Calculated properties

vdW-DF2 run on SiH3(ads) on clean Ru(0001), non-dissociative adsorption, θ = 0.99 nm⁻² (remark: the same calculation in r2SCAN+rVV10 missed its lab check; at best metastable, as a reacted form is lower in r2SCAN+rVV10) finished: adsorption energy E_ads (negative = exothermic) = -2.21 eV
r2SCAN+rVV10 run on polar orthorhombic (Pca21) ZrO2 with Ba on 3.12% of the cation sites and Nb on 6.25% of the cation sites, zero stress, single Zr29Nb2BaO64 SQS, single domain, axis 1 ∥ long axis, axis 3 ∥ P (fluorite reference) finished: frozen-ion piezoelectric stress coefficient e33 = 0.66 C/m², e33 − e33^(0), with e33^(0) the clamped-ion term = -2.48 C/m², clamped-ion elastic stiffness C33 = 413 GPa
transition-state theory on r2SCAN+rVV10 run on amorphous HfO2 with 6.7 OH per nm², reaction HfCl4 → HfCl3* + Cl*, 1.19 nm² cell, gas at 10 Pa (remark: this method missed its lab check on sticking probabilities; one patch of a glass that a learned potential made; the product can fall back, so it assumes a further step that takes 1 s) finished: log10 of net reaction events per site per second at 150 °C, disregarding competing reactions = -2.4, log10 of net reaction events per site per second at 250 °C, disregarding competing reactions = -1.9, log10 of net reaction events per site per second at 350 °C, disregarding competing reactions = -1.6, log10 of net reaction events per site per second at 450 °C, disregarding competing reactions = -1.3
PBEsol run on pseudomorphic Mo on Au(110) (remark: the same calculation in r2SCAN+rVV10 missed its lab check on wetting) finished: formation energy per atom of monolayer 1 relative to the unstrained bulk metal (negative = wetting) = 2.17 eV, formation energy per atom of monolayer 2 relative to the unstrained bulk metal = -0.05 eV, formation energy per atom of monolayer 3 relative to the unstrained bulk metal = -0.14 eV, Δγ = (EML/sub − E_sub − N E_bulk)/A = 2.94 J/m^2, first-layer binding energy per atom with respect to isolated gas-phase atoms (positive if bound) = 4.95 eV, burial energy per atom of the first monolayer, below the substrate's top layer = -1.03 eV